Calculated properties

When an isolated sheet of monoclinic Al2S2Se in No. 12 (N = 4 layers) is calculated with HSE06+D3, the cleaving energy is 0.22 J m-2.
We ran PET-OMAD-S (machine-learned potential) on Ti4Ir3 in P63/m and found that its ΔHf is -0.71 eV atom⁻¹.
When a neutral Mg vacancy in SrMg2Ir4Si4 in I-42m (33-atom cell, from the pure elements) is calculated with rev-vdW-DF2 (remark: doubtful: it includes the strain energy of another functional's geometry), the defect formation energy is 1.82 eV.
When the (100) facet of tetragonal LaPd5Ag2 in No. 139 (d_slab = 10.4 Å) is calculated with GAM, the WF is 4.00 eV.
We ran PBEsol on hexagonal magnesium monosulfide in No. 186 and found that its calculated maximum gap around the Fermi energy is 3.323 eV and its calculated ε(lowest unoccupied) − ε(highest occupied) is 3.323 eV.
We ran LDA on the (101) surface of YGeS in P4/nmm (10.3 Å film) (remark: doubtful: it includes the strain energy of another functional's geometry) and found that its surface energy per unit area is 1.06 J m-2.
We ran PBEsol on the (110) facet of monoclinic lanthanum yttrium sulfide in No. 11 (d_slab = 10.6 Å) and found that its ionization energy is 5.85 eV.
When orthorhombic NbMo4 in No. 69 is calculated with r2SCAN+SOC, the calculated band gap is 0.00 eV.
We ran PBEsol+DMFT on the (010) facet of monoclinic SrCuMnTe3 in No. 11 (d_slab = 6.2 Å) and found that its calculated band gap is 0.00 eV.
We ran rev-vdW-DF2 on LaAc in P4/mmm and found that its calculated band gap is 0.00 eV.
We ran vdW-DF-C09 on Co substituting for Hg in HgO in P3221 (8.33% Co) (remark: doubtful: the moment doesn't fit the electron count, so bands are partly filled on this k-mesh) and found that its net spin magnetic moment per cell is 3.484 μB and its highest spin moment of any atom is 2.598 μB.
When neutral V(Br) (site 2 of 2) in rhombohedral Sc7NiBr12 in No. 148 (cell size N_atoms = 40) is calculated with PBEsol (remark: doubtful), the calculated maximum gap around the Fermi energy is 0.227 eV.
We ran optPBE-vdW on rhombohedral Ta4Co3IrGe4 in No. 160 (remark: doubtful: the average over energy may be far from the value at the Fermi level itself, and can even change the other way) and found that its near-Fermi-level density of states (DOS, window half-width ≈ 0.4 eV) is 0.552 states/eV per atom.
We ran vdW-DF-C09 on the (001) surface of CaMn4Ge6 in I-42m (13.1 Å film) and found that its net magnetization is 0.66 μ_B/atom.
When the (010) facet of monoclinic CdHg4ZnS6 in No. 8 (d_slab = 12.2 Å) is calculated with HISS, the ionization energy is 6.67 eV.
We ran HSE06 on the (100) facet of tetragonal Cs2N3Br in No. 127 (d_slab = 9.4 Å) and found that its calculated minimum direct energy gap is 4.794 eV.